Calculated properties

We ran DFT-r2SCAN on trigonal BiInTeO₆ [P312, no. 149] and found that its mass per unit volume is 7.31 g/cm^3, its decomposition energy ΔE_d (compound minus competing phases) is 29 meV/atom and its cohesive energy E_c is 4.06 eV atom⁻¹. We ran r2SCAN+rVV10 on triclinic In₂Al₄As₆H [P1, no. 1] and found that its mass per unit volume is 4.51 g/cm^3, its cohesive energy E_c is 3.49 eV atom⁻¹ and its DOS(E_F) is 0.272 per eV per atom. We ran r2SCAN+rVV10 on Cu2In3 [I4/mmm] and found that its mass per unit volume is 7.87 g/cm^3, its decomposition energy ΔE_d (compound minus competing phases) is 167 meV/atom, its cohesive energy E_c is 3.14 eV atom⁻¹ and its DOS(E_F) is 0.39 per eV per atom. Experimentally, Tl2WO4 (hexagonal) has a density of 7.854 g/cm³. We ran DFT-r2SCAN on orthorhombic Tl₂WO₄ [Pnma, no. 62] and found that its mass per unit volume is 7.65 g/cm^3 and its cohesive energy E_c is 5.11 eV atom⁻¹. When HfSi (FeB type, Pnma) is measured, the density is 10.27 g/cm³. We ran DFT-PBEsol on orthorhombic HfSi [Cmcm, no. 63] and found that its mass per unit volume is 10.32 g/cm^3 and its DOS(E_F) is 0.23 per eV per atom. When tetragonal BiNb₉O₂₅ [I4̄, no. 82] is calculated with DFT-r2SCAN, the mass per unit volume is 4.96 g/cm^3, the decomposition energy ΔE_d (compound minus competing phases) is 52 meV/atom and the cohesive energy E_c is 6.40 eV atom⁻¹. We ran r2SCAN+rVV10 on tetragonal Mg₂HfSn₂Se₈ [P4₃, no. 78] and found that its mass per unit volume is 5.31 g/cm^3, its decomposition energy ΔE_d (compound minus competing phases) is 119 meV/atom and its cohesive energy E_c is 3.88 eV atom⁻¹. When orthorhombic SrAl₂Te₄ [Fddd, no. 70] is calculated with r2SCAN+rVV10, the mass per unit volume is 4.64 g/cm^3, the decomposition energy ΔE_d (compound minus competing phases) is 6 meV/atom and the cohesive energy E_c is 3.77 eV atom⁻¹. As measured, Tl4V2O7 (phase not stated) has a density of 8.21 g/cm³ (292 K). We ran DFT-r2SCAN on trigonal Tl₄V₂O₇ [P3̄m1, no. 164] and found that its mass per unit volume is 7.21 g/cm^3, its decomposition energy ΔE_d (compound minus competing phases) is -17 meV/atom and its cohesive energy E_c is 4.74 eV atom⁻¹. We ran DFT-r2SCAN on tetragonal Ir₂HgAs₂ [I4/mmm, no. 139] and found that its mass per unit volume is 10.03 g/cm^3, its cohesive energy E_c is 4.27 eV atom⁻¹ and its DOS(E_F) is 0.166 per eV per atom. We ran DFT-r2SCAN on orthorhombic Hf₁₁Au₆N₆ [Cmcm, no. 63] and found that its mass per unit volume is 15.37 g/cm^3, its decomposition energy ΔE_d (compound minus competing phases) is 37 meV/atom, its cohesive energy E_c is 6.45 eV atom⁻¹ and its DOS(E_F) is 0.37 per eV per atom. When monoclinic TlCa₄GdTh₃Br₂₃ [Pm, no. 6] is calculated with r2SCAN+rVV10, the mass per unit volume is 5.42 g/cm^3, the decomposition energy ΔE_d (compound minus competing phases) is 86 meV/atom and the cohesive energy E_c is 4.09 eV atom⁻¹.